Calculated properties

BeGePSb in Cc / r2SCAN / calculated minimum direct energy gap: 0.797 eV